Ca<sub>5</sub>GeP<sub>2</sub> (space group P6<sub>3</sub>/mmc, no. 194) was studied in DFT (r2SCAN), where its E<sub>form</sub> equals -0.9 eV atom⁻¹.
Fe<sub>2</sub>HfSe<sub>4</sub> (space group P-1, no. 2) was studied in r²SCAN+rVV10, where its theoretical density equals 6.25 g/cc, its decomposition energy (negative if stable) equals 24 meV/atom and its atomisation energy per atom equals 4.76 eV atom⁻¹.
Ru<sub>2</sub>O<sub>5</sub> (space group C2/c, no. 15) was studied in the learned potential PET-MAD, at its own relaxed structure and not DFT's, where its volume after relaxation with a machine learning potential equals 10.54 Å³/atom, its MLIP formation energy (MLIP-relaxed structures) equals -0.997 eV atom⁻¹ and its ΔE<sub>MLIP</sub> vs. competing phases (all phases MLIP-relaxed) equals 20 meV/atom.
Be2Si (space group Fm-3m) was studied in r²SCAN+rVV10, where its volume per atom equals 12 Å³/atom.
Zr<sub>2</sub>TiO<sub>6</sub> (space group P-1, no. 2) was studied in DFT (r2SCAN), where its volume per atom equals 13 Å³/atom.
Mg<sub>2</sub>Ga<sub>2</sub>O<sub>5</sub> (space group Pmma, no. 51) was studied in DFT (r2SCAN), where its E<sub>form</sub> equals -2.5 eV atom⁻¹.
Within r²SCAN+rVV10, ScTaO<sub>3</sub>S (space group C2/m, no. 12) is found to have a magnetic moment of 0.0 μB/atom.
Within r²SCAN+U+rVV10, MoBr<sub>2</sub>F (space group C2/c, no. 15) is found to have an E<sub>form</sub> of -1.4 eV atom⁻¹.